Calculated properties

compound  system  functional  remark  O 1s BE (vs. E_vac of the adsorbate-free surface, one-point calibration to experiment) [eV]  ΔE_B(O 1s) relative to the substrate line [eV]
α-cristobalite SiO2(101) with 4.9 single silanols per nm²  O atom (in Cl2HfO; bonded to Hf; accepting an H bond from O) of the adsorbed product of the step O-HfCl3* + O → O-HfOCl2* + Cl (earlier: HfCl4 binds at O-H and loses Cl as HCl), coverage 0.61 per nm²  PBEsol ΔSCF on r2SCAN+rVV10 geometries  its lab check passed, but had no case like this; the product may have lower forms; less sure, as electrons probably drifted into a level that the hole pulls down; about the mean of a spin-split line  536.63  -1.31